Formula & Space group & System & Method & Result \\
\hline
VPt7 & I4/mmm & - & PET-OMat-S (machine-learned potential) & enthalpy of formation -0.3 eV atom⁻¹ \\
tetragonal YZrN$_2$ & P4/mmm & neutral Zr-on-Y antisite (Zr$_\text{Y}$), 32-atom supercell & DFT (r2SCAN) & average outward displacement of the defect's nearest neighbors -0.064 Å; largest displacement of a host atom 0.070 Å \\